SG4 predicts that the (11-20) face of rhombohedral Pb2CdSnSe4 in No. 160 (slab thickness = 6.3 Å) (remark: doubtful: it includes the strain energy of another functional's geometry) has a specific surface energy of 0.45 J/m².
HSEsol predicts that the (001) surface of Y3Ge2Si2 in C2/m (20.0 Å film) (remark: doubtful: it includes the strain energy of another functional's geometry) has a specific surface energy of 1.16 J/m².
HSE03 gives the (10-10) face of rhombohedral Sc4PtNi2Au in No. 166 (slab thickness = 6.6 Å) (remark: doubtful: it includes the strain energy of another functional's geometry) a specific surface energy of 1.44 J/m².
r²SCAN+rVV10 predicts that the (10-10) surface of Sc3GaO in P63/mmc (21.0 Å film) has a specific surface energy of 1.51 J/m².
r²SCAN predicts that the (10-10) face of hexagonal YCuZn in No. 189 (slab thickness = 12.2 Å) has a specific surface energy of 1.59 J/m².
AM05 gives the (100) surface of Ga2SbS4 in I4/m (14.4 Å film) (remark: doubtful: it includes the strain energy of another functional's geometry) a specific surface energy of 0.18 J/m².
r²SCAN gives the (010) face of orthorhombic Sc3GaAlN5 in No. 44 (slab thickness = 6.6 Å) a specific surface energy of 1.18 J/m².
GGA-PBEsol predicts that the (010) face of orthorhombic Y2NiGe6 in No. 38 (slab thickness = 4.0 Å) has a specific surface energy of 1.15 J/m².
GGA-PBEsol predicts that the (110) face of monoclinic Pd5Ge in No. 12 (slab thickness = 13.3 Å) has a specific surface energy of 1.57 J/m².
r²SCAN+SOC gives the (311) surface of IrSn2 in Fm-3m (9.6 Å film) a specific surface energy of 1.23 J/m².
HSE gives the (11-20) face of trigonal Ti2Ni3Si4 in No. 164 (slab thickness = 3.8 Å) (remark: doubtful: it includes the strain energy of another functional's geometry) a specific surface energy of 1.77 J/m².
r²SCAN gives the (110) face of tetragonal Ca2LaNi in No. 99 (slab thickness = 5.0 Å) a specific surface energy of 0.56 J/m².
HSE predicts that the (100) face of tetragonal Pd5Ag4 in No. 139 (slab thickness = 4.2 Å) (remark: doubtful: it includes the strain energy of another functional's geometry) has a specific surface energy of 1.37 J/m².
SCAN+rVV10 gives the (10-10) face of rhombohedral Ba2Pt2Al in No. 166 (slab thickness = 5.0 Å) (remark: doubtful: it includes the strain energy of another functional's geometry) a specific surface energy of 0.91 J/m².
r²SCAN predicts that the (001) face of orthorhombic ErSnGe in No. 63 (slab thickness = 4.0 Å) (remark: doubtful: it includes the strain energy of another functional's geometry) has a specific surface energy of 0.78 J/m².
HSE gives the (001) face of tetragonal Co8Cu in No. 139 (slab thickness = 5.2 Å) (remark: doubtful: it includes the strain energy of another functional's geometry) a specific surface energy of 1.63 J/m².
r²SCAN gives the (100) face of tetragonal Fr2SnI4 in No. 139 (slab thickness = 12.3 Å) a specific surface energy of 0.06 J/m².
GGA-PBEsol predicts that the (010) face of monoclinic La3Pd2Sn4 in No. 12 (slab thickness = 4.7 Å) has a specific surface energy of 0.98 J/m².
PET-OMat-S (machine-learned potential) predicts that the (110) surface of AlBiS2 in P2/c (9.6 Å film) has a specific surface energy of 0.45 J/m².
BEEF-vdW gives the (001) surface of Ag4SnSe5 in I4/m (5.5 Å film) (remark: doubtful: it includes the strain energy of another functional's geometry) a specific surface energy of 0.26 J/m².
r²SCAN+D3(BJ) predicts that the (100) surface of Au5Ag in Cmmm (12.4 Å film) has a specific surface energy of 1.44 J/m².
HSE12s predicts that the (110) face of tetragonal TaPt in No. 129 (slab thickness = 14.2 Å) (remark: doubtful: it includes the strain energy of another functional's geometry) has a specific surface energy of 2.30 J/m².
EAM (force field) predicts that the (100) surface of Ag4Al3 in Immm (7.6 Å film) has a specific surface energy of 1.12 J/m².
HISS predicts that the (110) face of tetragonal Ru2CoCuAl2 in No. 123 (slab thickness = 8.2 Å) (remark: doubtful: it includes the strain energy of another functional's geometry) has a specific surface energy of 2.08 J/m².
HSE predicts that the (10-11) surface of Ca2PbBr6 in P-31m (9.0 Å film) has a specific surface energy of 0.15 J/m².
HSE gives the (100) surface of Mg6AuZn in I4/mmm (6.8 Å film) (remark: doubtful: it includes the strain energy of another functional's geometry) a specific surface energy of 0.77 J/m².
r²SCAN gives the (001) face of tetragonal Nb2Ru in No. 139 (slab thickness = 4.8 Å) a specific surface energy of 3.13 J/m².
vdW-DF3-opt1 gives the (10-10) face of trigonal Rh2Al3 in No. 164 (slab thickness = 10.8 Å) (remark: doubtful: it includes the strain energy of another functional's geometry) a specific surface energy of 2.13 J/m².
HSE predicts that the (001) face of monoclinic Ti2Fe3Pt4 in No. 12 (slab thickness = 15.3 Å) (remark: doubtful: it includes the strain energy of another functional's geometry) has a specific surface energy of 1.99 J/m².
PET-MAD-S 1.6 (machine-learned potential) gives the (100) face of eta-AuSn4 in No. 68 (slab thickness = 6.6 Å) a specific surface energy of 0.34 J/m².
SevenNet-0 (machine-learned potential) predicts that the (100) surface of In3Ga2As2Sb3 in I-4m2 (4.4 Å film) has a specific surface energy of 0.30 J/m².
PET-OMat-S (machine-learned potential) predicts that the (100) face of tetragonal U2Co2Al in No. 127 (slab thickness = 3.5 Å) has a specific surface energy of 1.90 J/m².